Compound	Space group	Case	Functional	Remark	Result
hydroxylated monoclinic HfO2(001) surface with a bridging OH density of 7.6 nm⁻²	-	reaction O-H* + (O)2HfCl2* → (O)3HfCl* + HCl (later ligand exchange; following O-H* + HfCl4 → O-HfCl3* + HCl and then O-H* + O-HfCl3* → (O)2HfCl2* + HCl; the grafted Hf is bonded to three O of the surface; one surface proton has also moved), cell cross-section 1.06 nm² parallel to the surface	ωB97M-V//r2SCAN+rVV10	r2SCAN+rVV10 missed its lab check on barriers; may be largely strain; the saddle may be that of another motion	activation barrier 1.62 eV; reverse barrier (from an intermediate) 0.44 eV; overall barrier (largest rise from any state to a later one, desorption included) 1.92 eV
alpha-GeTe	R3m	Er substitutional on Ge	DD-RSH-CAM + a hydrogenic model with r2SCAN's band mass	spin-orbit coupling matters here, and is left out; this method missed its lab check; 4f levels left out	transition level above valence band (+1/0) 0.55 eV; transition level below conduction band (+1/0) 0.00 eV
reaction Ru(C2H5)Cp(CO)2* → Ru(C2H5)Cp(CO)* + CO* on Ru(10-11)	-	-	rev-vdW-DF2	this method missed its lab check; the saddle is mainly another motion than the bond's breaking	activation barrier from the adsorbed reactant 0.17 eV; energy of the transition state relative to the gas-phase reactant -3.19 eV
InGaZnO4 in the amorphous state	-	O atom (neighbours Ga at 1.93 Å (which has 6 O), In at 2.16 Å (5 O), In at 2.19 Å (5 O)), pristine structure from quench run 4, 1 eV line broadening, absolute energy scale set by the measured peak of ZnO	LAK with a full core hole on r2SCAN geometries	not checked against measurements; a learned potential made the glass	peak cross-section of the O K-edge absorption (1st of 3 peaks) 0.68 Mb; peak cross-section of the O K-edge absorption (2nd of 3 peaks) 1.00 Mb; peak cross-section of the O K-edge absorption (3rd of 3 peaks) 0.88 Mb
H + Ca system (two neutral atoms in free space)	-	lowest state found, referenced to the free atoms	scalar-relativistic PBE0	not checked against measurements	interaction energy (0.25 Å apart) 351.3 eV; interaction energy (0.3 Å apart) 247.7 eV; interaction energy (0.35 Å apart) 178.4 eV; interaction energy (0.4 Å apart) 130.2 eV; interaction energy (0.45 Å apart) 96.30 eV; interaction energy (0.5 Å apart) 72.18 eV
dissociation step Al(N(CH3)2)3Cl(ad) → Al(N(CH3)2)3(ad) + Cl(ad) on the Al/Ni-terminated NiAl(110) slab	-	-	rev-vdW-DF2	-	Al-Cl distance in the transition state (breaking bond) 2.46 Å; magnitude of the transition state's imaginary frequency (rigid slab) 55 cm-1; net Bader charge on the adsorbate in the transition state -1.02 e; zero-point correction to the forward barrier -0.06 eV
cubic diamond (C)	-	Si in an interstitial position	r2SCAN meta-GGA	-	distance from the Si atom to its nearest neighbour, C (charge +1) 1.70 Å; distance from the Si atom to its nearest neighbour, C (charge -1) 1.63 Å; distance from the Si atom to its nearest neighbour, C (charge -2) 1.59 Å
corundum (Al2O3)	-	Co in an interstitial position, net spin moment: 2 μB for charge +1, 1 μB for charge 0	r2SCAN + one-dimensional multiphonon theory with HSE06 coupling	one charge is never the lowest (negative U); from an extrapolated curve; other routes probably dominate; such values missed their lab check badly, and real capture can be far faster	direct multiphonon capture cross-section at 300 K (electron capture at charge +1) 3.9e-24 cm²
amorphous Si3N4 with 4.3 NH2 and 4.3 NH per nm²	-	inhibitor layer of trichloro(propyl)silane (bound by Si(nPr)Cl3 + H* → SiC3H7Cl2* + HCl), 1.16 nm² cell	optB88-vdW//r2SCAN+rVV10	r2SCAN+rVV10 missed its lab check on layers' densities and losses; one patch of a glass that a learned potential made; sensitive to the site; the slab has a lower form	saturation coverage (until sites run out or further molecules gain over 0.8 eV less than the first) 2.6 molecules per nm²
Si(100)-(2×1), with one Cl on each dimer atom	-	etch step (*Si)2(*SiCl)SiCl + HF(g) → (*Si)2SiClF + *SiHCl (HF breaking the Si-Si dimer bond), 1.18 nm² cell	r2SCAN+rVV10	-	zero-point correction to the activation barrier (from the adsorbed state) -0.08 eV; zero-point correction to the transition-state energy (relative to the separated reactants) -0.05 eV; zero-point correction to the adsorption energy before reaction 0.03 eV; zero-point correction to the reaction energy (from the separated reactants to the product) 0.04 eV
gaseous SiH2ClBr⁺	-	doublet, cation of: bromochlorosilane	ωB97X-D3(BJ)	-	H-Si-H angle 121 degrees
O at the coincidence interface of Cu(111) with Ta-terminated trigonal Ta2N(0001)	-	one solute atom per 0.72 nm², matched at 13:9 surface cells, rotated by 13.9°, Ta2N strained by -1.2% and -1.2%	DFT (PBEsol)	the same calculation in r2SCAN missed its lab check; an idealized interface, with no sites tried inside the Ta2N; the conductor would break within itself first	Rice-Wang change in the work of separation per solute atom (negative if embrittling) (solute on the Ta2N fracture surface) -2.91 eV
clean GaAs(110) surface after uptake of 5.9 Cl atoms/nm²	-	removal of one surface atom as AsCl3(g), simulation cell with a 1.35 nm² cross-section parallel to the surface	RPBE//r2SCAN+rVV10	not checked against measurements; a rebuilt layer, which a real surface needn't reach; an upper bound	removal energy (at the easiest site found, with any ligands taken from the surface) 3.31 eV
bare Ru(0001) vs. methylated amorphous SiO2 standing in for SiOCH, σ(Si-CH3) = 2.8 nm⁻², σ(OH) = 1.4 nm⁻²	-	initial uptake of tricarbonyl(1,3-cyclohexadiene)ruthenium after the inhibitor butylphosphonic acid (100 Pa; a full layer wherever it stays), p_precursor = 10 Pa	transition-state theory on optB88-vdW//r2SCAN+rVV10 (no better than guessing on published processes)	r2SCAN+rVV10 missed its lab check on sticking probabilities; first steps on ideal surfaces, not a film's selectivity; one patch of a glass that a learned potential made; the slab may have a lower form; this approach missed its lab check on selectivity; uptake on Ru(0001) is rough; uptake on SiOCH may be too high	log10 of the uptake rate on Ru(0001) over that on SiOCH (150 °C) -45.8; log10 of the uptake rate on Ru(0001) over that on SiOCH (250 °C) -37.3
gaseous TiCl2(NMe2)	-	name: dichloro(dimethylamido)titanium	binary-encounter-Bethe (BEB) theory on Hartree-Fock orbitals with an ωB97M-V threshold	not checked against measurements; its ionization threshold is unsure; Hartree-Fock's electronic state may differ from DFT's	electron-impact ionization rate coefficient (Maxwellian electrons, kT = 2 eV) 3.9e-16 m³/s; electron-impact ionization rate coefficient (Maxwellian electrons, kT = 3 eV) 3.1e-15 m³/s; electron-impact ionization rate coefficient (Maxwellian electrons, kT = 5 eV) 2.1e-14 m³/s; electron-impact ionization rate coefficient (Maxwellian electrons, kT = 10 eV) 1.1e-13 m³/s
O interstitial in an Mo(110)/amorphous Al2O3/Mo(110) stack	-	site 3.8 Å from the electrode's outer plane (interface 1, in a-Al2O3), 8.9×10¹³ /cm²	LAK	one site in one model; includes another atom's leaving its site; unstable Bader basins	number of Bader electrons that the electrode gains from the defect -1.49; Bader charge of the O atom -1.74 e